DFT results

the gas-phase DEA reaction Ga(GeH$_3$)Cl$_2$ + e⁻ → Ga(GeH$_3$)Cl⁻ + Cl was studied in B2GP-PLYP-D3(BJ)//ωB97X-D3(BJ) (remark: not checked against measurements), where its 0 K thermochemical threshold energy equals 1.97 eV.
Within ωB97M-V//ωB97X-D3(BJ), the gas-phase dissociative electron attachment e⁻ + ZnH(SMe) → ZnH⁻ + SMe (remark: not checked against measurements) is found to have a 0 K thermochemical threshold energy of 2.53 eV.
Within PBE0-D3(BJ)//ωB97X-D3(BJ), the gas-phase ion-pair formation e⁻ + SiCl3(OPh) → SiCl3⁻ + OPh⁺ + e⁻ (remark: not checked against measurements) is found to have a 0 K thermochemical threshold energy of 9.86 eV.
Within r2SCAN-D4//ωB97X-D3(BJ), the gas-phase ion-pair formation e⁻ + MoCl4(PMe3)2 → MoCl3(PMe3)2⁺ + Cl⁻ + e⁻ (remark: not checked against measurements) is found to have a 0 K thermochemical threshold energy of 5.61 eV.
the gas-phase dissociative ionization e⁻ + LuOF → LuF + O⁺ + 2 e⁻ was studied in PBE0-D3(BJ)//ωB97X-D3(BJ) (remark: not checked against measurements), where its 0 K thermochemical threshold energy equals 18.92 eV.
the gas-phase dissociative electron attachment e⁻ + ZrCp2Cl → ZrCp2 + Cl⁻ was studied in PBE0-D3(BJ)//ωB97X-D3(BJ) (remark: not checked against measurements), where its 0 K thermochemical threshold energy equals 1.64 eV.
Within PBE0-D3(BJ)//ωB97X-D3(BJ), the gas-phase dissociative ionization e⁻ + AlMe2(SiCl3) → AlMe(SiCl3)⁺ + CH3 + 2 e⁻ (remark: not checked against measurements) is found to have a 0 K thermochemical threshold energy of 10.03 eV.
Within B2GP-PLYP-D3(BJ)//ωB97X-D3(BJ), the gas-phase dissociative ionization e⁻ + Sn(OH)(acac) → Sn(OH)⁺ + acac + 2 e⁻ (acac: acetylacetonato) (remark: not checked against measurements) is found to have a 0 K thermochemical threshold energy of 10.72 eV.
the gas-phase dissociative ionization e⁻ + GaHF → GaH + F⁺ + 2 e⁻ was studied in CCSD(T)//ωB97X-D3(BJ) (remark: not checked against measurements), where its 0 K thermochemical threshold energy equals 21.32 eV.
the gas-phase dissociative ionization e⁻ + SnH3(NMe2) → SnH3⁺ + NMe2 + 2 e⁻ was studied in B2GP-PLYP-D3(BJ)//ωB97X-D3(BJ) (remark: not checked against measurements), where its 0 K thermochemical threshold energy equals 10.15 eV.
Within CCSD(T)//ωB97X-D3(BJ), dissociative electron capture by gaseous ScF$_3$ to give ScF$_2$ + F⁻ (remark: not checked against measurements) is found to have a 0 K thermochemical threshold energy of 3.58 eV.
Within PBE0-D3(BJ)//ωB97X-D3(BJ), the gas-phase dissociative ionization e⁻ + SiMe(OMe) → Si(OMe)⁺ + CH3 + 2 e⁻ (remark: not checked against measurements) is found to have a 0 K thermochemical threshold energy of 9.42 eV.
the gas-phase dissociative ionization e⁻ + WClBr3 → WBr3⁺ + Cl + 2 e⁻ was studied in PBE0-D3(BJ)//ωB97X-D3(BJ) (remark: not checked against measurements; a ground state's spin is unsure), where its 0 K thermochemical threshold energy equals 11.86 eV.
the gas-phase dissociative electron attachment e⁻ + ZnMe(iPr) → Zn(iPr)⁻ + CH3 was studied in ωB97M-V//ωB97X-D3(BJ) (remark: not checked against measurements), where its 0 K thermochemical threshold energy equals 2.23 eV.
the gas-phase EI fragmentation pathway SnOI + e⁻ → SnO + I⁺ + 2e⁻ was studied in B2GP-PLYP-D3(BJ)//ωB97X-D3(BJ) (remark: not checked against measurements), where its 0 K thermochemical threshold energy equals 10.82 eV.
Within B2GP-PLYP-D3(BJ)//ωB97X-D3(BJ), the gas-phase ion-pair formation e⁻ + AlCl2(dmae) → AlCl(dmae)⁺ + Cl⁻ + e⁻ (dmae: 2-dimethylaminoethoxo) (remark: not checked against measurements) is found to have a 0 K thermochemical threshold energy of 7.40 eV.
Within CCSD(T)//ωB97X-D3(BJ), the ionizing collision of an electron with a free TeH molecule yielding Te + H⁺ + 2e (remark: not checked against measurements) is found to have a 0 K thermochemical threshold energy of 16.30 eV.
the gas-phase dissociative electron attachment e⁻ + BH2F → BHF + H⁻ was studied in ωB97M-V//ωB97X-D3(BJ) (remark: not checked against measurements), where its 0 K thermochemical threshold energy equals 3.72 eV.
the gas-phase dissociative ionization e⁻ + Si(O)MeF → Si(O)Me⁺ + F + 2 e⁻ was studied in CCSD(T)//ωB97X-D3(BJ) (remark: not checked against measurements), where its 0 K thermochemical threshold energy equals 14.58 eV.
Within PBE0-D3(BJ)//ωB97X-D3(BJ), the gas-phase dissociative ionization e⁻ + SbMe2(iPr) → SbMe(iPr) + CH3⁺ + 2 e⁻ (remark: not checked against measurements) is found to have a 0 K thermochemical threshold energy of 12.48 eV.
Within ωB97M-V//ωB97X-D3(BJ), the gas-phase EI fragmentation pathway ZnH(NiPr$_2$) + e⁻ → Zn(NiPr$_2$) + H⁺ + 2e⁻ (remark: not checked against measurements) is found to have a 0 K thermochemical threshold energy of 17.00 eV.
the gas-phase dissociative electron attachment e⁻ + LaHEt2 → LaEt2⁻ (rearranged) + H was studied in B2GP-PLYP-D3(BJ)//ωB97X-D3(BJ) (remark: not checked against measurements), where its 0 K thermochemical threshold energy equals 2.30 eV.
Within CCSD(T)//ωB97X-D3(BJ), the electron-induced heterolytic cleavage HfF$_2$Cl → HfFCl⁺ + F⁻ in the gas phase (remark: not checked against measurements) is found to have a 0 K thermochemical threshold energy of 11.04 eV.
the gas-phase dissociative electron attachment e⁻ + Si3H8 → SiH(SiH3)2⁻ + H was studied in PBE0-D3(BJ)//ωB97X-D3(BJ) (remark: not checked against measurements), where its 0 K thermochemical threshold energy equals 1.39 eV.